Formula; Space group; System; Functional; Remark; Result
CuKSe₃Zr; Cmcm, #63; -; ensemble Monte Carlo (on r²SCAN's valleys corrected by HSE06); with imaginary phonons left out, with couplings borrowed from higher states; "electron mobility along the field by Monte Carlo 42 cm²/(V s); mean energy of electrons at 20 kV/cm 0.040 eV; mean velocity of electrons over their first 50 nm at 20 kV/cm 0.08 10⁷ cm/s; drift velocity of electrons at 20 kV/cm 0.0805 10⁷ cm/s"
Al₂CaO₄; P2₁/m, #11; -; ensemble Monte Carlo (on r²SCAN's valleys corrected by HSE06); -; "electron mobility along the field by Monte Carlo 20 cm²/(V s); mean energy of electrons at 300 kV/cm 0.048 eV; mean velocity of electrons over their first 50 nm at 300 kV/cm 0.407 10⁷ cm/s; drift velocity of electrons at 300 kV/cm 0.41 10⁷ cm/s"
BiBrO₂Pb; I4mm, #107; -; ensemble Monte Carlo (on r²SCAN's valleys corrected by HSE06); -; "electron mobility along the field by Monte Carlo 110 cm²/(V s); mean energy of electrons at 100 kV/cm 0.057 eV; mean velocity of electrons over their first 50 nm at 100 kV/cm 0.79 10⁷ cm/s; drift velocity of electrons at 100 kV/cm 0.82 10⁷ cm/s"
HfLi₂N₂; P3̄m1, #164; bands: hse06, direction: fastest, kelvin: 300, field: 100, length: 50, alpha: 0.91; ensemble Monte Carlo (on r²SCAN's valleys corrected by HSE06, with an input set by hand); with an input chosen by hand; electron mobility along the field by Monte Carlo 59 cm²/(V s)
BeS₄Zn₃; I4̄2m, #121; bands: hse06, direction: fastest, kelvin: 300, field: 100, length: 50; ensemble Monte Carlo (on r²SCAN's valleys corrected by HSE06); -; electron mobility along the field by Monte Carlo 380 cm²/(V s)
AlAsSeZn; Pmn2₁, #31; bands: hse06, direction: fastest, kelvin: 300, field: 100, length: 50; ensemble Monte Carlo (on r²SCAN's valleys corrected by HSE06); -; electron mobility along the field by Monte Carlo 1100 cm²/(V s)
BeTe₂Zn; I4̄2d, #122; bands: hse06, direction: fastest, kelvin: 300, field: 100, length: 50, deformation: 0.5; ensemble Monte Carlo (on r²SCAN's valleys corrected by HSE06, with an input set by hand); with an input chosen by hand, with couplings borrowed from higher states; electron mobility along the field by Monte Carlo 480 cm²/(V s)
chalcopyrite BeP₂Sn; -; bands: hse06, direction: fastest, kelvin: 300, field: 100, length: 50, height: 0.45; ensemble Monte Carlo (on r²SCAN's valleys corrected by HSE06, with an input set by hand); with an input chosen by hand; electron mobility along the field by Monte Carlo 500 cm²/(V s)